Calculated properties

A neutral Ni vacancy (3-fold site) in Ti4NbNi3Ge4 [Pm] (24-atom cell) was studied in AM05, where its density of states within about 0.4 eV of the Fermi energy equals 0.745 states/eV per atom.
Within r2SCAN+SOC, cubic ScPdAuZn [No. 216] is found to have a density of states within about 0.4 eV of the Fermi energy of 0.453 states/eV per atom.
Sc_Zr in hexagonal Zr2MoB6 [No. 191] (substituted fraction x = 1/12) was studied in DFT-LDA, where its density of states within about 0.4 eV of the Fermi energy equals 0.366 states/eV per atom.
Ge_Sn× in tetragonal AgSn2GeAs4 [No. 121] (32-atom host supercell) was studied in r2SCAN meta-GGA, where its density of states within about 0.4 eV of the Fermi energy equals 0.316 states/eV per atom.
Within HSE06 hybrid DFT, tetragonal YRhPtSi2 [No. 129] is found to have a density of states within about 0.4 eV of the Fermi energy of 0.265 states/eV per atom.
Fe5Ge [P-3m1] was studied in DFT (PBEsol), where its density of states within about 0.4 eV of the Fermi energy equals 0.851 states/eV per atom, its spin polarisation in the vicinity of the Fermi level equals -7.88 % and its largest atomic spin magnetic moment equals 2.412 Bohr magnetons.
Within r2SCAN+SOC, trigonal NbW3Mo2C3 [No. 156] is found to have a density of states within about 0.4 eV of the Fermi energy of 0.428 states/eV per atom.
orthorhombic Mn6Fe2Co3Ge [No. 38] was studied in r2SCAN meta-GGA, where its density of states within about 0.4 eV of the Fermi energy equals 0.561 states/eV per atom, its spin polarisation in the vicinity of the Fermi level equals 64.93 % and its largest atomic spin magnetic moment equals 3.075 Bohr magnetons.
Al_Sc (6-fold site) in rhombohedral Sc7Cl12 [No. 148] (substituted fraction x = 1/14) was studied in optPBE-vdW, where its density of states within about 0.4 eV of the Fermi energy equals 0.729 states/eV per atom.
Within HSE06 hybrid DFT, V_Si× in tetragonal LaCu2GeSi [No. 107] (25-atom host supercell) is found to have a density of states within about 0.4 eV of the Fermi energy of 0.250 states/eV per atom.
Within HSE06 hybrid DFT, V_Sc× (next to 2 C, 1 P and 3 Se) in triclinic Sc6C2PSe3 [No. 2] (36-atom host supercell) is found to have a density of states within about 0.4 eV of the Fermi energy of 0.034 states/eV per atom.
Within r2SCAN meta-GGA, cubic Co5NiS8 [No. 216] is found to have a density of states within about 0.4 eV of the Fermi energy of 0.598 states/eV per atom.
Co substituting for Rh in SrRhNiGa2 [I-4m2] (1 in 5) was studied in DFT (PBEsol), where its density of states within about 0.4 eV of the Fermi energy equals 0.483 states/eV per atom.
Within r2SCAN meta-GGA, Co substituting for Au in Au [Im-3m] (1.85% Co) (remark: doubtful) is found to have a density of states within about 0.4 eV of the Fermi energy of 0.299 states/eV per atom and a spin polarisation in the vicinity of the Fermi level of -0.91 %.
V_Ti× (site 1 of 4) in monoclinic Ti5Mo3C2N2 [No. 5] (36-atom host supercell) was studied in r2SCAN+SOC, where its density of states within about 0.4 eV of the Fermi energy equals 0.506 states/eV per atom.
Zr2GaSe4 [P2/m] was studied in DFT (PBEsol), where its density of states within about 0.4 eV of the Fermi energy equals 0.345 states/eV per atom.
Within r2SCAN meta-GGA, a neutral Pd vacancy in Ca2Pd2Cu [Immm] (30-atom cell) is found to have a density of states within about 0.4 eV of the Fermi energy of 0.356 states/eV per atom.
P_N (site 3 of 5) in triclinic Hf3Nb4C2N5 [No. 1] (substituted fraction x = 1/10) was studied in r2SCAN+rVV10 (remark: doubtful: the cells may differ in a second way, such as a distortion that only some of them made, so their differences needn't come from the stated change), where its density of states within about 0.4 eV of the Fermi energy equals 0.281 states/eV per atom.
Mg_i× in tetragonal Mg5Rh4In [No. 123] (40-atom host supercell) was studied in r2SCAN+rVV10, where its density of states within about 0.4 eV of the Fermi energy equals 0.439 states/eV per atom.
Within DFT-LDA, Zr_Ca in orthorhombic CaAg2 [No. 74] (substituted fraction x = 1/8) is found to have a density of states within about 0.4 eV of the Fermi energy of 0.540 states/eV per atom.
V_N× (site 1 of 4) in trigonal GaAl2N2As [No. 156] (48-atom host supercell) was studied in DFT (PBEsol), where its density of states within about 0.4 eV of the Fermi energy equals 0.173 states/eV per atom.
Within rev-vdW-DF2, Cu3Au-type Pt3Sn is found to have a density of states within about 0.4 eV of the Fermi energy of 0.350 states/eV per atom.
Within HISS, Co3Cu [P-6m2] is found to have a density of states within about 0.4 eV of the Fermi energy of 0.355 states/eV per atom, a spin polarisation in the vicinity of the Fermi level of -38.96 % and a largest atomic spin magnetic moment of 2.152 Bohr magnetons.
Within r2SCAN meta-GGA, N_i× in cubic VPdNi4 [No. 216] (24-atom host supercell) is found to have a density of states within about 0.4 eV of the Fermi energy of 0.960 states/eV per atom.
monoclinic TiMo2NbTe3Se5 [No. 6] was studied in rev-vdW-DF2, where its density of states within about 0.4 eV of the Fermi energy equals 0.648 states/eV per atom and its TiMo2NbSe8–TiMo2NbTe8 mixing energy (Pmm2 endmembers as reference) equals 8.413 meV atom⁻¹.
Within DFT (PBEsol), Sb_Zn (12-fold site) in cubic Zr3Zn3N [No. 227] (substituted fraction x = 1/12) is found to have a density of states within about 0.4 eV of the Fermi energy of 0.620 states/eV per atom.
Within r2SCAN meta-GGA, Rh_Co in hexagonal Zr3Co2PtAl3 [No. 189] (substituted fraction x = 1/6) is found to have a density of states within about 0.4 eV of the Fermi energy of 0.537 states/eV per atom.
Within DFT (PBEsol), Mn substituting for Cr in CrWN2 [Cm] (1 in 8) is found to have a density of states within about 0.4 eV of the Fermi energy of 0.446 states/eV per atom, a spin polarisation in the vicinity of the Fermi level of -5.21 %, a total spin moment ms of the cell of 0.672 Bohr magnetons and a largest atomic spin magnetic moment of 3.121 Bohr magnetons.
Within r2SCAN meta-GGA, S substituting for P (3-fold site) in RhNiP [P31m] (1 in 9) is found to have a density of states within about 0.4 eV of the Fermi energy of 0.395 states/eV per atom.
Al_Ni× in hexagonal CaNi3Al2 [No. 191] (36-atom host supercell) was studied in BEEF-vdW, where its density of states within about 0.4 eV of the Fermi energy equals 0.479 states/eV per atom.
Within DFT (PBEsol), H_i× in trigonal Zr6RhSb2 [No. 157] (27-atom host supercell) is found to have a density of states within about 0.4 eV of the Fermi energy of 0.752 states/eV per atom.
V_Mg× (site 2 of 4) in tetragonal Mg7CuO8 [No. 123] (64-atom host supercell) was studied in HISS, where its density of states within about 0.4 eV of the Fermi energy equals 0.104 states/eV per atom.